Q: What does HSE06 give for PbCdSSe (space group #123)?
A: The calculated VBM–CBM gap is 0.00 eV.

Task: estimate the rSCAN result for InH2F (space group #123) ((001) plane strained biaxially by -1.5%).
Answer: calculated VBM–CBM gap 0.00 eV

Task: estimate the HSE06@PBE result for InGaAl2O6 (space group #8) ((100) plane strained biaxially by +3%).
Answer: calculated VBM–CBM gap 4.31 eV

Q: What does rSCAN give for CaV2As2 (space group #164) ((0001) in-plane biaxial strain of +1.5%, no out-of-plane cell relaxation)?
A: The calculated VBM–CBM gap is 0.00 eV.

Task: estimate the HSE06 result for LuS2 (space group P4/nmm).
Answer: calculated VBM–CBM gap 0.00 eV

Q: What does optB86b-vdW give for Ni3In2Sb2 (space group #8)?
A: The calculated VBM–CBM gap is 0.00 eV.

Q: What does LDA give for MoSeTe (space group #160)?
A: The calculated VBM–CBM gap is 0.54 eV.

Task: estimate the PBEsol result for ScSn2 (space group Fd-3m).
Answer: calculated VBM–CBM gap 0.00 eV

Q: What does r2SCAN give for YSc4GaN6 (space group #5)?
A: The calculated VBM–CBM gap is 0.88 eV.

Q: What does PBE give for AgCrS2 (silver chromium disulfide) (space group #166) (constrained to the AuCrS2 lattice)?
A: The calculated VBM–CBM gap is 0.84 eV.

Q: What does LDA give for MnNiAg2 (space group #123) (constrained to the MnNiZn2 lattice)?
A: The calculated VBM–CBM gap is 0.00 eV.

Q: What does r2SCAN+D3(BJ) give for P2O3 (diphosphorus trioxide) (space group #227)?
A: The calculated VBM–CBM gap is 4.55 eV.

Task: estimate the WC result for W2MoO9 (space group #65) (remark: doubtful: the gap is so narrow that the bands may be crossed or inverted).
Answer: calculated VBM–CBM gap 0.12 eV

Q: What does B3LYP give for cubic CaTiO3 (space group Pm-3m)?
A: The calculated VBM–CBM gap is 3.75 eV.
As measured, CaTiO3 (Pnma) has a band gap of 3.5 eV (approximate value).

Task: estimate the PBE+D4 result for Sr2AlSbO6 (space group #225).
Answer: calculated VBM–CBM gap 2.06 eV

Task: estimate the PBE0@PBE result for LiBiO3 (lithium bismuthate) (space group #167) (constrained to the LiNbO3 lattice).
Answer: calculated VBM–CBM gap 2.98 eV
Experiment gives unstrained LiBiO3 (Pccn) an optical gap of 1.8 eV (diffuse reflectance).

Task: estimate the PBE result for ilmenite-type lithium metaarsenate.
Answer: calculated VBM–CBM gap 3.71 eV

Task: estimate the optB88-vdW result for TaMoSe2Te2 (space group #187) (uniaxial [1-100] strain of +2.4%, laterally clamped).
Answer: calculated VBM–CBM gap 0.00 eV

Task: estimate the GW (G0W0@PBE) result for HfPtS2Se2 (space group #10).
Answer: calculated VBM–CBM gap 1.20 eV

Task: estimate the GW (G0W0@LDA) result for WS2 (tungsten disulphide) (space group #194) ((0001) plane strained biaxially by +1.2%).
Answer: calculated VBM–CBM gap 1.35 eV
Experiment gives unstrained WS2 (layer-type, P63/mmc) a band gap of 1.35 eV.

Q: What does PBE0@PBE give for LaLuAl2O6 (space group I-42m)?
A: The calculated VBM–CBM gap is 6.35 eV.

Task: estimate the SCAN result for TaSi4C5 (space group #160).
Answer: calculated VBM–CBM gap 0.00 eV

Q: What does HSE06@PBE give for 6H-SiC (space group P63mc)?
A: The calculated VBM–CBM gap is 2.94 eV.
In the lab, it shows a band gap of 3.0 eV (6H, 298 K).

Q: What does RPBE give for In2BAlN4 (space group #8)?
A: The calculated VBM–CBM gap is 0.68 eV.